Simulation summary

| compound | space group | system | functional | result |
|---|---|---|---|---|
| BeZnS2 | No. 115 | +3% [001] uniaxial strain | PET-OMat-S (machine-learned potential) | orientation-averaged phonon thermal conductivity at 300 K 22.57 W/m-K; 300 K lattice thermal conductivity (LTC) transverse to the c axis 25.53 W/m-K; c-axis phonon thermal conductivity κph at T = 300 K 16.64 W/m-K; average lattice thermal conductivity of the isotopically pure crystal at 300 K 24.43 W/m-K |
| Y2Pt3PdZn2 | P3m1 | - | DFT-PBEsol | bulk modulus B 134 GPa |